Calculated properties

Within PBE, LiB2F7 (space group C2) is found to have a formation enthalpy of -2.89 eV atom⁻¹.
U2TiO6 (space group P2/c) was studied in r2SCAN, where its formation enthalpy equals -3.54 eV atom⁻¹.
Cs2HfF6 (space group P-62m) was studied in HSEsol, where its formation enthalpy equals -3.49 eV atom⁻¹.
Within HSE06, kesterite copper cadmium germanium sulfide (space group I-4) is found to have a formation enthalpy of -0.53 eV atom⁻¹.
Within r2SCAN, Gd2MnFe3 (space group R-3m) is found to have a formation enthalpy of 0.04 eV atom⁻¹.
Within r2SCAN+U, FeTcO3 (space group Pna21) is found to have a formation enthalpy of -1.62 eV atom⁻¹.
TlAgCd2Se4 (space group I-42m) was studied in PBEsol, where its formation enthalpy equals -0.35 eV atom⁻¹.
Within r2SCAN, CeLuNp2O6 (space group R3) is found to have a formation enthalpy of -3.51 eV atom⁻¹.
Within PBE, LiRh2Ir (space group Imm2) is found to have a formation enthalpy of -0.15 eV atom⁻¹.
Within r2SCAN, KAuTe2 (space group P4/mbm) is found to have a formation enthalpy of -0.62 eV atom⁻¹.
Tm3Sc4S8 (space group R-3m) was studied in PBE, where its formation enthalpy equals -1.99 eV atom⁻¹.
CoMn2F6 (space group P2/m) was studied in r2SCAN+U, where its formation enthalpy equals -2.68 eV atom⁻¹.
CeGdAl2O6 (space group Pmc21) was studied in PBE, where its formation enthalpy equals -3.20 eV atom⁻¹.
Cs3AuSe2 (space group R-3c) (no spin) was studied in PBE, where its formation enthalpy equals -1.00 eV atom⁻¹.
Within r2SCAN, Ho6Hf2N7 (space group Fm-3m) is found to have a formation enthalpy of -1.81 eV atom⁻¹.
NaMnWBr6 (space group P312) was studied in r2SCAN+U, where its formation enthalpy equals -1.08 eV atom⁻¹.
Within r2SCAN+U, Li2FeBO4 (space group Pc) is found to have a formation enthalpy of -2.25 eV atom⁻¹.
AlPuO2(OH)4·2H2O (space group C2) was studied in r2SCAN+rVV10, where its formation enthalpy equals -1.73 eV atom⁻¹.
Within r2SCAN, Cs3Sb7 (space group P63mc) is found to have a formation enthalpy of -0.39 eV atom⁻¹.
Within r2SCAN, Cs2RbBiF6 (space group Fm-3m) is found to have a formation enthalpy of -2.83 eV atom⁻¹.
manganese(II) hexacyanoruthenate(II) (space group P-31m) was studied in r2SCAN, where its formation enthalpy equals -0.02 eV atom⁻¹.
Within r2SCAN, LaLuIr4P4 (space group P4mm) is found to have a formation enthalpy of -1.07 eV atom⁻¹.
Within PBE, Cs2NaRhCl6 (space group Fm-3m) is found to have a formation enthalpy of -1.48 eV atom⁻¹.
Within r2SCAN, Ag3BiS3 (space group R3c) is found to have a formation enthalpy of -0.22 eV atom⁻¹.
Within r2SCAN+rVV10, Pd3BrCl5 (space group Cm) is found to have a formation enthalpy of -0.62 eV atom⁻¹.
Within r2SCAN+rVV10, KNaBiAs (space group P21/c) is found to have a formation enthalpy of -0.45 eV atom⁻¹.
Within r2SCAN, Sc5NiTl2Pb (space group Cmcm) is found to have a formation enthalpy of -0.46 eV atom⁻¹.
Mg3WN4 (space group I-42m) was studied in r2SCAN, where its formation enthalpy equals -1.04 eV atom⁻¹.
Ta2NbCl7 (space group C2/m) was studied in r2SCAN+rVV10, where its formation enthalpy equals -1.52 eV atom⁻¹.
YPt3B (space group I4mm) was studied in r2SCAN, where its formation enthalpy equals -0.97 eV atom⁻¹.
LiCoFe4O8 (space group F-43m) was studied in r2SCAN+U, where its formation enthalpy equals -1.62 eV atom⁻¹.
CuFe2CrS5 (space group Pm) was studied in r2SCAN, where its formation enthalpy equals -0.62 eV atom⁻¹.